Task: estimate the HSE12s result for Ba2SiO4 (010) (P2_1/m, No. 11) (11.4 Å thick film) (remark: doubtful: it includes the strain energy of another functional's geometry).
Answer: surface energy per unit area 0.57 J m-2

Q: What does HSE06 hybrid DFT give for the (11-20) facet of potassium calcium bismuth iodide (KCaBiI6) (P312, No. 149) (11.8 Å thick film)?
A: The surface energy per unit area is 0.15 J m-2.

Q: What does r2SCAN meta-GGA give for the (11-20) facet of yttrium selenide (Y3Se2) (R-3m, No. 166) (3.9 Å thick film)?
A: The surface energy per unit area is 1.01 J m-2.

Task: estimate the r2SCAN meta-GGA result for the (10-10) facet of La3Rh2PtSn3 intermetallic (P-62m, No. 189) (12.9 Å thick film).
Answer: surface energy per unit area 1.08 J m-2

Q: What does HISS give for the (100) facet of strontium iridium nickel antimonide (SrIrNiSb2) (P4/nmm, No. 129) (9.1 Å thick film) (remark: doubtful: it includes the strain energy of another functional's geometry)?
A: The surface energy per unit area is 0.90 J m-2.

Q: What does AM05 give for the (11-20) surface of KCaSbI6 (P312) (15.7 Å film) (remark: doubtful: it includes the strain energy of another functional's geometry)?
A: The surface energy per unit area is 0.14 J m-2.

Task: estimate the SG4 result for orthorhombic perovskite YInO3 (001) (8.2 Å thick film) (remark: doubtful: it includes the strain energy of another functional's geometry).
Answer: surface energy per unit area 1.27 J m-2

Task: estimate the HSE06 hybrid DFT result for the (110) facet of MgIrRhAl intermetallic (F-43m, No. 216) (4.3 Å thick film) (remark: doubtful: it includes the strain energy of another functional's geometry).
Answer: surface energy per unit area 2.12 J m-2